{"formula": "thermal ALD of Pt on Pt(111) from Pt(CH2CHCH2)2, then CH3CH2OH", "case": "doses: 10 Pa for 2 s then 100 Pa for 10 s, with 5 s purges", "xc": "a mean-field microkinetic model on r2SCAN+rVV10//rev-vdW-DF2 (worse than guessing on published processes)", "remark": "this model missed its lab check; the precursor already loosens a ligand as it lands; the model has no sink for the precursor's carbon, so any that stays limits growth; unlimited, CVD-like growth from an endless supply of gas, with solid C favoured", "net Pt growth per cycle (100 °C) [atoms/nm²]": 17, "net Pt growth per cycle (200 °C) [atoms/nm²]": 6100, "net Pt growth per cycle (400 °C) [atoms/nm²]": 2.7}